Computed values

Crystal	System	Theory	Remark	⁶⁷Zn C_Q [MHz]	Asymmetry parameter of the nuclear quadrupole interaction
amorphous phase of InGaZnO4 (3 K/ps quench)	Zn atom (bonded to 4 O at 1.97 to 2.02 Å), defect-free, quenched sample 4	r2SCAN	such values missed their lab check; a learned potential made the glass	24.7	0.60
amorphous In-Zn-O with In:Zn = 1:3	Zn atom (bonded to 4 O; 2.24 Å from the defect) at an O vacancy (charge 0; the missing O was bonded to 1 In and 3 Zn; nearest metals Zn at 1.7 Å, In at 1.9 Å, Zn at 1.9 Å, Zn at 2.2 Å and Zn at 3.0 Å)	r2SCAN	such values missed their lab check; a learned potential made the glass; it may ionize in a larger cell	20.6	0.76